compound & symmetry & system & method & remark & result \\
\hline
rock-salt CTa & Fm3̄m & - & r²SCAN & - & average on-site force constant of Ta 226 N/m; average on-site force constant of C 261 N/m \\
AgAlSiTe4 & I-4 & electrons & r2SCAN + SOC & - & Seebeck coefficient S at T = 300 K and doping concentration 1e+18 cm⁻³ -402 μV/K; Seebeck coefficient S at T = 300 K and doping concentration 1e+19 cm⁻³ -212 μV/K; Seebeck coefficient S at T = 300 K and doping concentration 1e+20 cm⁻³ -70 μV/K; Seebeck coefficient S at T = 300 K and doping concentration 1e+21 cm⁻³ -30 μV/K \\
two-layer pseudowollastonite (CaO₃Si) & - & holes & r2SCAN + SOC & - & Seebeck coefficient S at T = 600 K and doping concentration 1e+18 cm⁻³ 779 μV/K; Seebeck coefficient S at T = 600 K and doping concentration 1e+19 cm⁻³ 581 μV/K; Seebeck coefficient S at T = 600 K and doping concentration 1e+20 cm⁻³ 383 μV/K; Seebeck coefficient S at T = 600 K and doping concentration 1e+21 cm⁻³ 186 μV/K \\
SrLaAgTeS2 & Cmcm & - & r2SCAN+rVV10 & has imaginary modes; without LO-TO splitting & top zone-centre optical mode 255 cm⁻¹ \\